Computed values

OH-terminated amorphous HfO2 (6.7 OH nm⁻²), reaction O-H* + HfCl4 → O-HfCl3* + HCl at a full inhibitor layer of iodoethane (bound by EtI → C2H5* + I*; 1.7 per nm²), less one molecule per cell,, in-plane cell area 1.19 nm², pressure of the gas 10 Pa by transition-state theory on HSE06-D3(BJ)//r²SCAN+rVV10 (remark: not checked against measurements; one patch of a glass that a learned potential made; with estimated vibrations) -> Ea(from adsorbed state, 250 °C) in the Arrhenius rate law 1.53 eV, log10 of the rate constant from the adsorbed state in s⁻¹ at 250 °C -1.6, log10 of the rate constant of the reverse reaction in s⁻¹ at 250 °C 4.6, Arrhenius activation energy for desorption of the gaseous product at 250 °C 0.54 eV, log10 of the rate coefficient for desorption of the gaseous product in s⁻¹ at 250 °C 9.0, log10 γ (γ = reaction probability per collision) at 250 °C 0.0
the reaction SiH3OC(CH3)(CHC(CH3)(O))* → SiH2OC(CH3)(CHC(CH3)(O))* + H* on Ir(111) by rev-vdW-DF2 (remark: this method missed its lab check; a lower, chelated state may have been missed; the barrier may be far too high, as the path may not begin at the reactant's lowest pose; it probably has a faster way to split; no saddle was found on the path; further bonds break past the saddle) -> activation energy along the proposed path, from the adsorbed reactant 0.65 eV
orthorhombic PtY2 (space group Pnma), at the r2SCAN equilibrium geometry, lattice constants ordered b < a < c by GGA-PBEsol -> Sharvin conductance per unit area through the (111) plane 0.398 ×10¹⁵ S/m²
fluorinated β-Ga2O3(010), with 11.6 F per nm², ligand transfer F* + Al(C2H5)3 → C2H5* + AlF(C2H5)2, which hands C2H5 to a top Ga atom (originally bonded to 3 F and 2 O), 1.37 nm² cell by r²SCAN+rVV10 (remark: the saddle may be that of another motion; the surface is metastable, as it has a lower form) -> C-Ga separation at the saddle point (bond formed in the reaction) 1.97 Å, Al-F separation at the saddle point (bond formed in the reaction) 2.68 Å, Al-C separation at the saddle point (bond broken in the reaction) 2.93 Å, F–Ga distance at the saddle point, shorter of two bonds broken by the reaction 1.95 Å, F-Ga distance at the transition state, a bond that the reaction breaks, longer of two 2.03 Å, lower limit of the imaginary vibrational frequency at the transition state 41 cm⁻¹
extra Ru atom in OSG (SiCOH) with a methyl group on every Si, cell average, taking the minimum-energy configuration from each cell by DD-PBE0 on r²SCAN geometries (remark: not checked against measurements; the glass is a bond-switching model; this method may prefer other sites) -> ε(+1/+2) − Ev 3.39 eV, ε(0/+1) − Ev 5.04 eV
the reaction CH3CH* → CH2CH* + H* on Cu(111) by RPBE//rev-vdW-DF2 -> forward barrier Ea,fwd, referenced to the adsorbed reactant 1.00 eV
monoclinic ZrO2, substitutional fluorine on the oxygen site (FO), charge 0, spin 1/2, on the O site with 3 Zr at a mean 2.09 Å, about C1 symmetry, nucleus: Zr with 7 O at 2.07 to 2.29 Å, 3.32 Å from the atom with the most spin by PBEsol on HSE06 geometries (remark: not checked against measurements) -> ⁹¹Zr nuclear quadrupole coupling constant (NQCC) -20.8 MHz
ligand-exchange pathway from InF3 + Zn(C2H5)2 to In(C2H5)F2 + Zn(C2H5)F in the gas phase by ωB97X-D3(BJ) -> ΔrS(298 K, 1 bar) 5.3 J/(mol K), zero-point energy correction to the reaction enthalpy 3.0 kJ/mol
the gas-phase dissociative ionization e⁻ + AlCl3(CO) → AlCl3 + CO⁺ + 2 e⁻ by PBE0-D3(BJ)//ωB97X-D3(BJ) (remark: not checked against measurements) -> thermodynamic energy threshold E_thr at 0 K 14.54 eV
an isolated pair of neutral As and Pb atoms, lowest electronic state found, classical scattering by the repulsive part of the potential, by centre-of-mass energy by scalar-relativistic r²SCAN (remark: not checked against measurements) -> momentum-transport cross section for collisions at 100 eV 5.02 Å², momentum-transport cross section for collisions at 300 eV 3.27 Å², momentum-transport cross section for collisions at 1000 eV 1.88 Å², momentum-transport cross section for collisions at 3000 eV 1.03 Å²
gaseous Ga(SiMe3)Cl2, name: dichloro(trimethylsilyl)gallium by ωB97X-D3(BJ) -> Hirshfeld charge q(Ga) 0.38 e, Hirshfeld charge on the trimethylsilyl ligand 0.11 e, Hirshfeld (stockholder) charge of each Cl atom -0.24 e
hexagonal In3AgZr5 (space group P63/mcm), r²SCAN geometry by PBEsol + Boltzmann transport with a constant relaxation time (remark: the same calculation in r2SCAN missed its lab check on Hall coefficients for a constant mean free path; a component's sign depends on the scattering that is assumed; so anisotropic that a polycrystal's value can lie far from the mean) -> ordinary Hall coefficient R0 at 295 K in a weak field parallel to a (negative for electron-like carriers) -3.05 ×10⁻¹⁰ m³/C, weak-field ordinary Hall constant at 295 K for a c-axis field (positive if hole-like) 12.3 ×10⁻¹⁰ m³/C, direction-averaged ordinary low-field Hall coefficient RH at 295 K (negative for electrons) 2.08 ×10⁻¹⁰ m³/C
otherwise clean Si(001)-2×1, reaction BH2* → BH* + H* (decomposition of an adsorbed fragment; the group's H moves to a surface Si atom that is three or more bonds from its site, and its B atom bonds to a surface Si atom that is two bonds from its site) at the two atoms of one dimer (Si-BH2 and Ge-H), 2.36 nm² cell by transition-state theory on rev-vdW-DF2//r²SCAN+rVV10 (remark: r2SCAN+rVV10 missed its lab check on barriers; the starting surface may have a lower form) -> log10 of the rate constant in s⁻¹ at 400 °C 5.0, log10 of the rate constant in s⁻¹ at 600 °C 6.6, log10 of the rate constant in s⁻¹ at 800 °C 7.7, log10 of the rate constant in s⁻¹ at 1000 °C 8.4
splitting of SiH3CH2CHCH2* into CH2CHCH2* + SiH3* on the mixed nickel/silicon-terminated NiSi(111) surface by harmonic transition-state theory on optB88-vdW//rev-vdW-DF2 (remark: the same calculation in rev-vdW-DF2 missed its lab check on barriers; a much lower path may exist) -> lg(k_fwd/s⁻¹) at 200 °C -2.9, lg(k_fwd/s⁻¹) at 300 °C 0.0, lg(k_fwd/s⁻¹) at 400 °C 2.0, base-10 logarithm of the per-site reverse rate constant in s⁻¹ at 300 °C and unit coverages -8.6, log10 of the reaction probability per incident gas molecule at 300 °C -3.6
pristine W(110), Sn atom (in C4H12N2Sn; bonded to 2 N, and to 4 W of the surface) of reacted Sn(NMe2)4 (split into C4H12N2Sn (on W) and 2 × C2H6N (on W)), 0.88 nm⁻² coverage by r²SCAN+rVV10 (remark: other products may be lower) -> shortest Sn-N bond distance 2.08 Å, d_max(Sn–N) 2.18 Å, closest Sn–W contact distance to the surface 2.67 Å, longest Sn–W(surf) bond length 3.13 Å, height above the topmost non-hydrogen atom of the adsorbate-free surface 2.3 Å
amorphous Al2O3 on an amorphous In3GaZn2O8 substrate, model's 9 O atoms bonded to two In and one Zn in the amorphous In3GaZn2O8 in a stack by PBEsol on HSE06 geometries (remark: atoms' shifts narrowly missed their lab check; one small model of the interface) -> mean initial-state O 1s binding energy shift relative to the average in the amorphous In3GaZn2O8 interior -0.45 eV, lowest initial-state shift ΔEB of the O 1s level relative to its mean in the interior of the amorphous In3GaZn2O8 -1.11 eV, max. initial-state O 1s BE shift (vs. mean BE inside the a-In3GaZn2O8) -0.09 eV
a 5-atom Co cluster on TiN(111), with a full layer of O in the places of the next N, lowest form found, unreacted with the surface by RPBE (remark: the same calculation in r2SCAN+rVV10 missed its lab check; rests on an intact structure that is metastable against reacting with the surface; an idealized termination) -> E_frag (3 + 2 atoms, fragments adsorbed) 1.83 eV
rutile-phase TiO2 containing 2 Ga in place of Ti and 1 vacant O site per 8 formula units, lowest-energy config. found, (110) film, ε_biaxial = 0%, SG Cm, ideal rutile axes a ≤ b by r²SCAN+rVV10 (remark: not checked against measurements; functionals disagree on whether it's polar; for one orientation of the dopants; the cell is polar, so this may be a frozen ferroelectric's response; undoped rutile TiO2 comes out much too soft; includes local shifts around the defects) -> polarization P from ionic displacements and formal charges 11.9 μC/cm²
C-doped GaAs (F-43m, 6.25% of As sites substituted, 1.4×10²¹ cm⁻³), periodic neutral impurities, r2SCAN lattice of the undoped host, spin-orbit coupling neglected by r²SCAN (remark: not checked against measurements) -> number of delocalised holes introduced per dopant 1
ZrO2(-111) (monoclinic, fluorinated surface, 18.0 F/nm²), reaction Zr* + 4 F* + 4 Zn(C2H5)2(g) → Zr vacancy + Zr(C2H5)4(g) + 4 ZnF(C2H5)(g) at a top Zr atom (originally bonded to already come out onto the surface, 6.4 Å from its site, and has 6 F), after surface restructuring, in a cell of 1.33 nm² by ωB97M-V//r²SCAN+rVV10 (remark: r2SCAN+rVV10 missed its lab check on which materials etch; the surface has many rebuilt forms, and lower ones may exist; the surface is metastable, as it has a lower form) -> net reaction energy per atom removed 7.68 eV
Ti (space group P63/mmc), in tension along [0001], other stresses relaxed by r²SCAN (remark: in r2SCAN the structure is unstable, or nearly so, even before it's strained) -> strain energy at 45% tensile strain 786.7 meV/atom, strain energy at 47.5% tensile strain 845.1 meV/atom, strain energy at 50% tensile strain 902.7 meV/atom
amorphous In-Ga-Zn oxide (In:Ga:Zn = 4:1:1), O atom (bonded to 1 In and 2 Zn at 1.92 to 2.04 Å), defect-free, quenched sample 3 by LAK on r²SCAN geometries (remark: such values missed their lab check; a learned potential made the glass; the sign means little, as η is near 1) -> ¹⁷O C_Q -3.82 MHz
B-Ta2O5 (space group C2/c), substitutional indium on the tantalum site (InTa), using elemental reference phases for the atomic chemical potentials by r²SCAN with HSE06 band edges (remark: not checked against measurements) -> defect formation energy at mid-gap 6.28 eV, most stable charge state with the Fermi level at midgap -2 e
amorphous phase of In-Ga-Zn-O with 3:1:2 cation stoichiometry, O atom (neighbours Zn at 1.96 Å (which has 5 O), In at 2.05 Å (5 O), In at 2.07 Å (5 O)), non-defective cell, melt-quench realization 4 by r²SCAN (remark: not checked against measurements; a learned potential made the glass) -> O 1s BE shift (initial state only) vs. mean O BE of the defect-free film -0.70 eV
pseudomorphic Nb on Pt(111) by GGA-PBEsol (remark: the same calculation in r2SCAN+rVV10 missed its lab check on wetting) -> differential formation energy per atom of monolayer 1, unstrained bulk metal reference (wetting if negative) -0.13 eV, incremental formation energy per atom of layer 2 vs. unstrained bulk metal 0.03 eV, incremental formation energy per atom of layer 3 vs. unstrained bulk metal 0.27 eV, γ(1 ML/substrate) − γ(bare substrate), with μ_metal = E_bulk -0.32 J m⁻², energy cost per atom of placing the first monolayer in the second layer, with the substrate's top layer above it -1.33 eV
gaseous ReI3⁺, quartet, cation of: rhenium triiodide by ωB97X-D3(BJ) -> zero-point energy 0.058 eV
orthorhombic IrSi (space group Pnma), disorder due to antisite defects, degree of long-range order η = 0.76, 1 for perfect order, 0 for a random alloy, no lattice vibrations, isotropic average by LDA + Kubo-Greenwood on PBEsol geometries (remark: not checked against measurements; the true value may be far higher, owing to localization; part may come from the host's own distortion; the lattice partly rebuilt itself on relaxing; a cell changed shape, which a film might not allow) -> ρ_res 323 μΩ·cm
amorphous phase of In-Ga-Zn-O with 4:2:3 cation stoichiometry, O atom (bonded to 3 In; 3.11 Å from the defect) at an O vacancy holding one H (charge -1; as H on metal; the missing O was bonded to 1 In, 1 Ga and 1 Zn; nearest metals Zn at 1.8 Å, In at 1.8 Å, In at 2.8 Å, In at 2.9 Å and Ga at 3.1 Å) by LAK on r²SCAN geometries (remark: such values missed their lab check; a learned potential made the glass; metals trap two of the electrons, and in HSE06 such forms are almost never as stable as charge +1) -> ¹⁷O C_Q 3.21 MHz
aqueous half-reaction [MoOF4(OH)]⁻ + e⁻ ⇌ [MoOF4(OH)]²⁻ by LC-ωPBE-D3(BJ)/SMD//B3LYP-D4 with no outer waters and a literature proton hydration energy (remark: the same calculation in ωB97M-V/SMD missed its lab check; the method's mean absolute error on like measurements is 0.44 V) -> standard reduction potential on the SHE scale 0.43 V
shorted metal-ferroelectric-metal structure of Pca2_1 ZrO2(001) with Nb(110) as top and bottom electrodes, 8-cation-plane slab, niobium in the bcc structure strained in plane to fit the ferroelectric, abrupt interfaces, no domain walls, polarization taken relative to the cubic CaF2-type phase by LDA on r²SCAN+rVV10 geometries (remark: the same calculation in HSE06 missed its lab check) -> electron barrier Φe at the interface with negative bound polarization charge 0.77 eV, electron SBH at the interface on the head side of the polarization vector 0.53 eV, hole barrier Φh at the interface with negative bound polarization charge 3.06 eV, hole barrier Φh at the interface with positive bound polarization charge 3.29 eV
the gas-phase ion-pair formation e⁻ + Ru(CO)3(N2) → Ru(CO)2(N2)⁻ + CO⁺ + e⁻ by ωB97M-V//ωB97X-D3(BJ) (remark: not checked against measurements; unsure, as CCSD(T) disagrees) -> thermodynamic energy threshold E_thr at 0 K 14.50 eV
IrF4 on Al/Ir-terminated IrAl(110) by RPBE//rev-vdW-DF2 (remark: the same calculation in rev-vdW-DF2 missed its lab check on binding energies) -> G_ads (harmonic), 10 Pa, 200 °C -2.16 eV, G_ads (harmonic), 10 Pa, 300 °C -1.86 eV, G_ads (harmonic), 10 Pa, 400 °C -1.58 eV